Computed values

Sn2Se3S, sheet | PBEsol | ionisation energy: 6.3 eV
wurtzite MgO (P63mc), (11-20) surface, 5.0 Å film | PBEsol | ionisation energy: 5.4 eV; vs measured: MgO (Fm-3m): ionisation energy = 6.7 eV (MIES)
MgZn2O3 (100) (Cmc2_1, orthorhombic), 4.9 Å film | PBEsol | ionisation energy: 6.4 eV
MoSi3C4 (11-20) (P3m1, trigonal), 4.6 Å film | revPBE | ionisation energy: 4.9 eV
MgS2 (11-20) (R-3m, rhombohedral), 3.9 Å film | rVV10 | ionisation energy: 5.7 eV
SrZn2Sb2 (P-3m1), (11-20) surface, 9.1 Å film | PBE | ionisation energy: 3.8 eV
MgZnNF (11-20) (P-6m2, hexagonal), 3.5 Å film | HSEsol | ionisation energy: 6.0 eV
SiO2 (P21), (100) surface, 4.3 Å film | PBE0@PBE | ionisation energy: 10.1 eV; vs measured: SiO2 (amorphous): ionisation energy = 9.4 eV
CdZnTe2 (11-20) (P3m1, trigonal), 8.8 Å film | rev-vdW-DF2 | ionisation energy: 5.4 eV
Lu2Si2O7 (C2/m), (110) surface, 15.9 Å film | PBE0@PBE | ionisation energy: 8.5 eV
Hf2ZrTi2S10 (C2, monoclinic), isolated sheet, 1 layer | rev-vdW-DF2 | ionisation energy: 6.4 eV
Al2PAs (P3m1), (11-20) surface, 11.8 Å film | r²SCAN | ionisation energy: 5.8 eV